BaCaBi2S4F2, two-dimensional (2D) nanosheet
functional: DFT (r2SCAN)
remark: doubtful: the cell and its end members may not have kept one structure
energy of mixing from CaBiS2F and BaBiS2F as such sheets: 13.59 meV/atom